Simulation summary

Calculations on Al_Ti in the TiN(001)/m-HfO₂(010)/TiN(001) stack with 3.7 excess O per nm² (in the interfacial atomic layer of the electrode at interface 1, 5 N and 1 O nearest neighbours, areal density 9.4×10¹³ cm⁻²) with DFT (r2SCAN) (remark: one site in one model) yield a closest-neighbor bond length of the Al atom, to O of 1.84 angstrom and a Bader charge of the Al atom of 2.54 e.
Calculations on Al on Mo's site in a stack of monoclinic HfO2(010) between Mo(110) electrodes with 5.6 more O per nm² (in the electrode's outer plane at interface 1, at a site bonded to 9 Mo + 2 O, 9.4×10¹³ per cm²) with DFT (r2SCAN) (remark: one site in one model) yield a closest-neighbor bond length of the Al atom, to O of 1.88 angstrom and a Bader charge of the Al atom of 1.68 e.